Calculated properties

the aqueous cleavage of the Si-C bond of Si(OH)2F-CH3 (a cluster model of a low-k organosilicate) by HF2⁻, 3 further explicit waters, etchant at 1 mol/L, direct path with no adduct / DLPNO-CCSD(T)/CBS//B3LYP-D4 plus ωB97M-V/SMD solvation (remark: this method missed its lab check) / free energy of the pre-reaction complex with respect to the isolated reactants at 25 °C 12.0 kJ/mol / Gibbs energy of the transition state relative to the separated reactants (Si-F forms, Si-C breaks and H transfer, 25 °C) 149.2 kJ/mol / product-complex free energy at 25 °C, referenced to the free reactants -108.0 kJ/mol
the aqueous cleavage of the In-O bond of In(OH)2(H2O)-OSn(OH)3 (a cluster model of an oxide of In, Ga, Zn or Sn, such as IGZO or ITO) by OH⁻, 3 further explicit waters, etchant at 1 mol/L, hydrolysis / LC-ωPBE-D3(BJ)/SMD//B3LYP-D4 (remark: this method missed its lab check; includes the metal's uptake of water; the metal may hold too few waters; forms with a further bridge, which can be much lower, were left out) / free energy of the pre-reaction complex with respect to the isolated reactants at 25 °C -114.1 kJ/mol / G(TS) − ΣG(isolated reactants) for In–O bond cleavage at 25 °C -76.3 kJ/mol / product-complex free energy at 25 °C, referenced to the free reactants -85.8 kJ/mol
rupture of the Si–N linkage upon OH⁻ attack on Si(NH2)3–NHSiH3 (a molecular model of silicon nitride) in aqueous media, microsolvated by 3 extra waters, 1 mol/L etchant, associative route / ωB97M-V/SMD//B3LYP-D4 (remark: this method missed its lab check) / free energy of the pre-reaction complex with respect to the isolated reactants at 25 °C 27.9 kJ/mol / G(TS1) − G(separated reactants) for Si–O formation at 25 °C 63.3 kJ/mol / G(first intermediate, adduct) − G(separated reactants) at 25 °C 42.1 kJ/mol / ΔG of TS2 vs. separated reactants (H transfer, 25 °C) 66.9 kJ/mol / Gibbs free energy change from the separated reactants to the second intermediate, an adduct, at 25 °C 63.4 kJ/mol / product-complex free energy at 25 °C, referenced to the free reactants -10.8 kJ/mol
aqueous oxidation of the Si-Si bond of SiF-Si across the dimer of a nine-atom cage cut from Si(100) and capped with H (a cluster model of silicon) by HO2⁻, with 3 extra water molecules treated explicitly, 1 mol L⁻¹ etchant, oxidation via a multistep mechanism / ωB97M-V/SMD//B3LYP-D4 (remark: this method missed its lab check) / free energy of the pre-reaction complex with respect to the isolated reactants at 25 °C 17.7 kJ/mol / G(TS1) − G(separated reactants) for Si–O bond formation with H transfer at 25 °C 37.1 kJ/mol / G(first intermediate, adduct) − G(separated reactants) at 25 °C -19.5 kJ/mol / ΔG‡ of TS2 (Si–Si scission, 25 °C) measured from the separated reactants -11.7 kJ/mol / Gibbs free energy of the second intermediate (bond cleaved, new group on the central atom) relative to the separated reactants at 25 °C -25.0 kJ/mol / Gibbs energy of the third transition state relative to the separated reactants (Si-O forms, O-O breaks and 2 H transfers, 25 °C) 19.0 kJ/mol
the aqueous cleavage of the In-O bond of In(OH)2(H2O)-OSn(OH)3 (a cluster model of an oxide of In, Ga, Zn or Sn, such as IGZO or ITO) by HF, 3 further explicit waters, etchant at 1 mol/L, a path on which the metal first binds the new group / LC-ωPBE-D3(BJ)/SMD//B3LYP-D4 (remark: this method missed its lab check; includes the metal's uptake of water; the metal may hold too few waters; forms with a further bridge, which can be much lower, were left out) / free energy of the pre-reaction complex with respect to the isolated reactants at 25 °C -81.4 kJ/mol / G(TS1) − G(separated reactants) for In–F formation at 25 °C -55.1 kJ/mol / G_rel of the intermediate after coordination of a new non-water ligand to the metal and before bond cleavage (25 °C, reference: separated reactants) -105.7 kJ/mol / Gibbs free energy of TS2 (In–O bond cleavage) relative to the separated reactants at 25 °C -56.1 kJ/mol / product-complex free energy at 25 °C, referenced to the free reactants -72.4 kJ/mol
HOCl oxidation of the Si–H bond of the Si model cluster SiH(SiH3)2–H in water, concerted oxidation with 3 additional explicit waters, etchant concentration 1 mol L⁻¹ / r2SCAN-D4/SMD//B3LYP-D4 (remark: this method missed its lab check) / free energy of the pre-reaction complex with respect to the isolated reactants at 25 °C 30.1 kJ/mol / Gibbs energy of the transition state relative to the separated reactants (Si-O forms, H-O forms, Si-H breaks, O-Cl breaks and 2 H transfers, 25 °C) 85.7 kJ/mol / product-complex free energy at 25 °C, referenced to the free reactants -323.1 kJ/mol
aqueous oxidation of the Si-C bond of Si(OH)3-CH2SiH3 (a cluster model of SiC or SiCO) by H2SO5, extra explicit H2O: 3, etchant: 1 M and preassociated, oxidation: multistep / LC-ωPBE-D3(BJ)/SMD//B3LYP-D4 (remark: this method missed its lab check) / free energy of the pre-reaction complex with respect to the isolated reactants at 25 °C 13.3 kJ/mol / ΔG‡(TS1) relative to separated reactants (Si–O formation + 2 H transfers, 25 °C) 61.8 kJ/mol / Gibbs free energy of the intermediate (adduct) relative to the separated reactants at 25 °C 56.7 kJ/mol / Gibbs energy of the second transition state relative to the separated reactants (C-O forms, Si-C breaks, O-O breaks and H transfer, 25 °C) 167.1 kJ/mol / product-complex free energy at 25 °C, referenced to the free reactants -310.9 kJ/mol
reaction of the F⁻ anion with the silicon nitride model compound Si(OH)2F-NHSiH3 to break the Si–N bond under aqueous conditions, microsolvated by 3 extra waters, 1 mol/L etchant, associative route / ωB97M-V/C-PCM//B3LYP-D4 (remark: this method missed its lab check) / free energy of the pre-reaction complex with respect to the isolated reactants at 25 °C 6.7 kJ/mol / G(TS1) − G(separated reactants) for Si–F formation at 25 °C 20.8 kJ/mol / G(first intermediate, adduct) − G(separated reactants) at 25 °C -6.1 kJ/mol / ΔG of TS2 vs. separated reactants (H transfer, 25 °C) 52.6 kJ/mol / Gibbs free energy change from the separated reactants to the second intermediate, an adduct, at 25 °C 43.7 kJ/mol / Gibbs free energy change for forming the third intermediate (adduct) from the isolated reactants at 25 °C 30.9 kJ/mol
OH⁻ attack on Ge(SiH3)(OH)2–H (molecular model of SiGe) in water with rupture of the Ge–H bond, microsolvated by 3 extra waters, 1 mol/L etchant, associative route / ωB97M-V/C-PCM//B3LYP-D4 (remark: this method missed its lab check) / free energy of the pre-reaction complex with respect to the isolated reactants at 25 °C 9.5 kJ/mol / G(TS1) − G(separated reactants) for Ge–O bond formation with H transfer at 25 °C 20.4 kJ/mol / G(first intermediate, adduct) − G(separated reactants) at 25 °C 13.0 kJ/mol / Gibbs free energy of TS2 (Ge–H bond cleavage) relative to the separated reactants at 25 °C 77.7 kJ/mol / Gibbs free energy of the second intermediate (bond cleaved, new group on the central atom) relative to the separated reactants at 25 °C 70.3 kJ/mol / G(TS3, H transfer) − G(isolated reactants) at 25 °C 75.8 kJ/mol
aqueous-phase reaction of F⁻ with SiH2(OH)-SiH2OH (Si cluster model) that breaks the Si-Si bond, microsolvated by 3 extra waters, 1 mol/L etchant, associative route / PBE0-D3(BJ)/SMD//B3LYP-D4 (remark: this method missed its lab check) / free energy of the pre-reaction complex with respect to the isolated reactants at 25 °C 5.7 kJ/mol / G(TS1) − G(separated reactants) for Si–F formation at 25 °C 34.7 kJ/mol / G(first intermediate, adduct) − G(separated reactants) at 25 °C 27.3 kJ/mol / ΔG‡ of TS2 (Si–Si scission, 25 °C) measured from the separated reactants 67.4 kJ/mol / Gibbs free energy of the second intermediate (bond cleaved, new group on the central atom) relative to the separated reactants at 25 °C 55.5 kJ/mol / product-complex free energy at 25 °C, referenced to the free reactants -77.4 kJ/mol
aqueous Si–H oxidation of Si(OH)2F-H with H2O2 as the oxidant, with 3 extra water molecules treated explicitly, 1 mol L⁻¹ etchant, oxidation via a multistep mechanism / r2SCAN-D4/SMD//B3LYP-D4 (remark: this method missed its lab check) / free energy of the pre-reaction complex with respect to the isolated reactants at 25 °C 10.3 kJ/mol / ΔG‡(TS1) relative to separated reactants (Si–O formation + 2 H transfers, 25 °C) 55.8 kJ/mol / Gibbs free energy of the intermediate (adduct) relative to the separated reactants at 25 °C 41.3 kJ/mol / Gibbs energy of the second transition state relative to the separated reactants (H-O forms, Si-H breaks, O-O breaks and 2 H transfers, 25 °C) 60.5 kJ/mol / product-complex free energy at 25 °C, referenced to the free reactants -440.6 kJ/mol
aqueous cleavage of the In-O bond of In(OH)2(H2O)-OSi(OH)3 (a cluster model of a silicate of In) by water, 3 extra explicit H2O, pure water, hydrolysis reaction / r2SCAN-D4/SMD//B3LYP-D4 (remark: this method missed its lab check; includes the metal's uptake of water; the metal may hold too few waters; forms with a further bridge, which can be much lower, were left out) / free energy of the pre-reaction complex with respect to the isolated reactants at 25 °C -36.3 kJ/mol / G(TS) − ΣG(isolated reactants) for In–O bond cleavage at 25 °C -11.0 kJ/mol / product-complex free energy at 25 °C, referenced to the free reactants -26.7 kJ/mol
Si-O bond scission in Si(OSiH3)2(CH3)-OSiH3 (low-k SiCOH cluster model) by aqueous OH⁻ in the presence of N(CH3)4⁺, 1 M pre-complexed etchant, +3 explicit H2O, associative route / ωB97M-V/SMD//B3LYP-D4 (remark: this method missed its lab check) / free energy of the pre-reaction complex with respect to the isolated reactants at 25 °C 31.7 kJ/mol / G(TS1) − G(separated reactants) for Si–O formation at 25 °C 53.6 kJ/mol / Gibbs free energy of the intermediate (adduct) relative to the separated reactants at 25 °C 14.2 kJ/mol / Gibbs free energy of TS2 (Si–O bond cleavage) relative to the separated reactants at 25 °C 30.9 kJ/mol / product-complex free energy at 25 °C, referenced to the free reactants -12.0 kJ/mol
attack by H2O2, with retention of its O–O bond, that ruptures the Si–O bond of a Si(OH)F2-OSiH3 cluster representing SiO2 in aqueous medium, microsolvated by 3 extra waters, 1 mol/L etchant, associative route / PBE0-D3(BJ)/SMD//B3LYP-D4 (remark: this method missed its lab check) / free energy of the pre-reaction complex with respect to the isolated reactants at 25 °C 22.6 kJ/mol / G(TS1) − G(separated reactants) for Si–O bond formation with H transfer at 25 °C 43.4 kJ/mol / G(first intermediate, adduct) − G(separated reactants) at 25 °C 40.6 kJ/mol / ΔG of TS2 vs. separated reactants (H transfer, 25 °C) 64.8 kJ/mol / Gibbs free energy change from the separated reactants to the second intermediate, an adduct, at 25 °C 66.3 kJ/mol / G(TS3, Si-O breaking) − ΣG(isolated reactants) at 25 °C 71.9 kJ/mol
OH⁻ attack on Si(GeH3)2F–H (molecular model of SiGe) in water with rupture of the Si–H bond, microsolvated by 3 extra waters, 1 mol/L etchant, associative route / ωB97M-V/SMD//B3LYP-D4 (remark: this method missed its lab check) / free energy of the pre-reaction complex with respect to the isolated reactants at 25 °C 37.3 kJ/mol / Gibbs free energy of the intermediate (adduct) relative to the separated reactants at 25 °C -26.4 kJ/mol / G(TS2) − G(separated reactants) for Si–H cleavage with 2 H transfers at 25 °C 36.5 kJ/mol / product-complex free energy at 25 °C, referenced to the free reactants -95.3 kJ/mol
aqueous reaction of H3PO4 with SiH(OH)2–NHSiH3 (a molecular model of silicon nitride) to cleave the Si–N linkage, microsolvated by 3 extra waters, 1 mol/L etchant, associative route / LC-ωPBE-D3(BJ)/SMD//B3LYP-D4 (remark: this method missed its lab check) / free energy of the pre-reaction complex with respect to the isolated reactants at 25 °C 26.4 kJ/mol / G(TS1) − G(separated reactants) for Si–O bond formation with H transfer at 25 °C 40.9 kJ/mol / Gibbs free energy of the intermediate (adduct) relative to the separated reactants at 25 °C 2.0 kJ/mol / Gibbs free energy of TS2 (Si–N bond cleavage) relative to the separated reactants at 25 °C 12.4 kJ/mol / product-complex free energy at 25 °C, referenced to the free reactants -38.3 kJ/mol